Simulation summary

| Crystal | Space group | Theory | Remark | Net magnetic moment [μB per atom] |
|---|---|---|---|---|
| Mn4OSe3 | I-42m | BEEF-vdW | - | 0.00 |
| Y-Mn-Co compound YMnCo4 | F-43m | r²SCAN | - | 1.68 |
| Li2ReCl6 (lithium rhenium chloride) | C2/m | r2SCAN+rVV10 | - | 0.00 |
| K4CaTe3 | I4/mcm | GGA-PBE | - | 0.00 |
| Cs2KAgCl6 (cesium potassium silver chloride) | Fm-3m | r²SCAN | - | 0.00 |
| ZrBr | R3m | GGA-PBE | - | 0.00 |
| K-Hg-Zn compound KHgZn | Pnma | r²SCAN | - | 0.00 |
| CuVF8 | P-1 | r2SCAN+U | - | 0.20 |
| SrCa3PtO6 | R-3c | r²SCAN | - | 0.00 |
| La2CBr2 | Ibam | GGA-PBE | - | 0.00 |
| Rb6Cr5S8 (rubidium chromium sulfide) | I4mm | r²SCAN | the magnetic order is undecided | 0.21 |
| Mo2MnB2 (molybdenum manganese boride) | P4/mbm | GGA-PBE | - | 0.00 |
| KBaAs (potassium barium arsenide) | P63/mmc | r2SCAN+rVV10 | - | 0.00 |
| EuSn | Cmcm | r²SCAN | - | 3.58 |
| Ti-Nb-Mo compound TiNbMo | P-3m1 | r²SCAN | - | 0.16 |
| CsBiSiS4 | P21/c | r2SCAN+rVV10 | - | 0.00 |
| Li3ScO3 | Pm-3m | r2SCAN+rVV10 | - | 0.00 |
| BaFe(PO4)2 | C2/m | r2SCAN+U | the magnetic order is undecided | 0.33 |
| SmScF6 (samarium scandium fluoride) | Imma | GGA-PBE | 4f moments left out | 0.00 |
| Re-Tc-Ni compound Re2TcNi2 | Cmcm | r2SCAN+rVV10 | the magnetic order is undecided | 0.11 |
| InAlTeO6 | P2 | r²SCAN | - | 0.00 |
| tin selenohypodiphosphate | Pc | r2SCAN+rVV10 | - | 0.00 |
| Ti5Mn3N | P4/mmm | r²SCAN | the magnetic order is undecided | 0.00 |
| Ba-Rh-Zn compound BaRh2Zn | R-3m | r²SCAN | - | 0.00 |